indium gallium zinc oxide in P2/m, aluminum at the zinc position adjacent to a vacant zinc site, ordered-cation model, N↑ − N↓ equivalent to 1 μB at q = 0 and 0 μB at q = -1 | HISS (remark: one charge is never the lowest (negative U); this method missed its lab check) | acceptor ionization energy (-1/0) 1.40 eV | (-1/0) acceptor level below the conduction band 2.64 eV
zircon (ZrSiO<sub>4</sub>), phosphorus interstitial defect | HSE06 hybrid DFT (remark: a lower state may be missing; the host's gap may be too narrow; this method missed its lab check) | (+1/+3) transition level above the valence band 3.96 eV | (+1/+3) transition level below the conduction band 2.50 eV | (-1/+1) transition level above the valence band 3.99 eV | (-1/+1) transition level below the conduction band 2.47 eV | (-3/-1) transition level above the valence band 5.18 eV | (-3/-1) transition level below the conduction band 1.28 eV
silicon carbodiimide nitride in Aea2, nickel interstitial defect | r2SCAN with HSE06 band edges (remark: a lower state may be missing; less sure for a partly filled d or f shell; the host's gap may be too narrow) | (0/+1) donor level above the valence band 2.82 eV | donor ionization energy (0/+1) 2.95 eV
zinc-blende SiGe in F-43m, W on Si's site, an ordered alloy, in its lowest form at each charge | DD-r2SCAN (remark: the same atoms are lower as another defect; the spin is unsure; not checked against measurements) | acceptor ionization energy (-1/0) 1.03 eV | d(E<sub>T</sub> − E<sub>V</sub>)/dp, 0/-1 level -5 meV/GPa | d[E<sub>C</sub> − ε(0/-1)]/dP -12 meV/GPa